DFT results

Compound, Case, Functional, Shortest bond length from Ce to the ligand's carboxyl O [Å], Longest bond length from Ce to the ligand's carboxyl O [Å], Bond length from Ce to the ligand's alcohol OH [Å], Shortest bond length from Ce to water [Å], Longest bond length from Ce to water [Å]
[Ce(C₆H₅O₇)(H₂O)₆] (solvent: water), "capped square antiprismatic, doublet, ligand bound by 1 alcohol OH and 2 carboxyl O, protonated at coordinated alcohol O; ligand, in any protonation state: citrate", B3LYP-D4/C-PCM with no outer waters, 2.436, 2.538, 2.505, 2.612, 2.651